formula; symmetry; functional; volume [Å³ per atom]
Sc2Ru3Al; Cmmm; OFR2; 15
trigonal TaWSi₂C₄; P3m1; revTPSS; 12